Simulation summary

titanium vanadium oxide (Ti3VO6) (space group R-3); r2SCAN; site magnetic moment (max.) 1.79 μB; saturation magnetic polarisation J_s 0.11 T; absolute DOS spin polarization at E_F 100 %; min(E_non-FM) − E_FM 27 meV per magnetic atom